| Compound | Space group | Case | Theory | Remark | Result |
|---|---|---|---|---|---|
| a free-standing (-111) film of 5 cation layers cut from monoclinic (P21/c) HfO2 | - | with 1 NH3 taken up on each face per 44 Å² cell | one-shot HSE06 on r2SCAN+rVV10 orbitals and geometries | not checked against measurements | E_surf (mean of both faces, relative to the crystal and free NH3 at 0 K) 0.74 J m⁻²; relative energy ΔE taking the bulk m-phase (P21/c) and isolated NH3 at 0 K as zero 201.4 meV per cation; total-energy change on adsorption per NH3 added to the pristine slab (negative if stabilizing) -1.059 eV |
| a free-standing (010) film of 4 cation layers cut from non-polar orthorhombic (Pbcn) ZrO2 | - | indexed on a 5.0 × 5.6 × 5.2 Å cell, bare | LDA on r2SCAN+rVV10 geometries | not checked against measurements; the Pbcn crystal isn't quite a minimum; it may have no barrier to the lower form; only metastable | E_surf (mean of both faces) 2.62 J m⁻²; excess energy over the monoclinic bulk crystal (space group P21/c) 1265.2 meV per cation; unsigned vacuum potential jump ΔV_vac between opposite faces 0.01 eV |
| unsupported 8-cation-layer Hf0.5Zr0.5O2 (110) slab cleaved from the monoclinic P21/c phase | - | alternating Hf/Zr layers, coverage of 1 H2O per 38 Å² surface cell on each side | r2SCAN+rVV10 | this method missed its lab check | E_surf (mean of both faces, relative to the crystal and free H2O at 0 K) 0.95 J m⁻²; total-energy change on adsorption per H2O added to the pristine slab (negative if stabilizing) -2.027 eV |
| platinum silicide | Pnma | (101)-oriented surface, outer planes as cut: Pt/Pt/Si/Si at depths of 0.0/0.1/0.2/0.9 Å, axes: 5.7 × 3.6 × 6.0 Å | r2SCAN+rVV10//rev-vdW-DF2 | not checked against measurements | E_surf 1.69 J m⁻² |
| CoSi2 | - | (331) surface, fluorite structure, unreconstructed, terrace ending in a whole Si-Co-Si layer, vicinal to (111), second lowest-energy edge termination in PBEsol at midway chemical potentials, whose least coordinated atom is Si with 4 neighbours, with 1 more Si atom per period than the crystal and its terraces would have | DFT-PBEsol | not checked against measurements | E_surf (chemical potentials midway between the pure elements' limits) 2.29 J m⁻² |
| ZrAl3 | I4/mmm | (101) surface, outer planes as cut: Al/Al/Al/Al at depths of 0.0/0.5/1.0/1.5 Å, number 1 by rising energy of 2 such terminations, which differ deeper down, axes: 4.0 × 4.0 × 17.3 Å | optB88-vdW//rev-vdW-DF2 | not checked against measurements | E_surf (at mid-range chemical potentials) 1.58 J m⁻² |
| free-standing (01-11) film of 6 cation layers cut from hexagonal (P-3m1) La2O3 | - | 3.9 x 3.9 x 6.1 Å reference cell for hkl, uncovered surfaces | LDA on r2SCAN+rVV10 geometries | not checked against measurements | E_surf (mean of both faces) 0.85 J m⁻²; energy relative to the bulk hexagonal (P-3m1) phase 243.4 meV per cation; unsigned vacuum potential jump ΔV_vac between opposite faces 0.00 eV |
| titanium trialuminide | I4/mmm | (001)-oriented surface, outer planes as cut: Al2/AlTi/Al2/AlTi at depths of 0.0/2.2/4.3/6.5 Å, axes: 3.8 × 3.8 × 8.6 Å | optB88-vdW//rev-vdW-DF2 | not checked against measurements | E_surf (at mid-range chemical potentials) 1.38 J m⁻² |
| a free-standing (110) film of 3 cation layers cut from rock salt (Fm-3m) ZnO | - | bare | PBEsol on r2SCAN+rVV10 geometries | not checked against measurements; unsure, as the film's gap is nearly or fully closed in r2SCAN+rVV10; it may have no barrier to the lower form; only metastable | E_surf (mean of both faces) 1.78 J m⁻²; total energy minus that of bulk wurtzite (B4, P63mc) 1176.7 meV per cation; unsigned vacuum potential jump ΔV_vac between opposite faces 0.00 eV |
| (100) slab in vacuum with 6 cation layers cleaved from bulk θ-Al2O3 (space group C2/m) | - | Miller indices referred to a 11.8 × 2.9 × 5.6 Å cell, 2×1 surface cell, 2 HCl adsorbed per 33 Å² cell on each surface | PBEsol on r2SCAN+rVV10 geometries | not checked against measurements | E_surf (mean of both faces, relative to the crystal and free HCl at 0 K) 0.28 J m⁻²; ΔE vs. bulk α phase (R-3c) + free HCl at 0 K 141.6 meV per cation; energy of the crystal that it was cut from relative to the bulk α (corundum, R-3c) phase 94.7 meV per cation; total-energy change on adsorption per HCl added to the pristine slab (negative if stabilizing) -0.461 eV |
| iridium monosilicide | Pnma | (001)-oriented surface, outer planes as cut: Ir/Si/Si/Ir at depths of 0.0/0.9/1.7/2.6 Å, axes: 5.6 × 3.3 × 6.3 Å | optB88-vdW//rev-vdW-DF2 | not checked against measurements | E_surf 2.72 J m⁻² |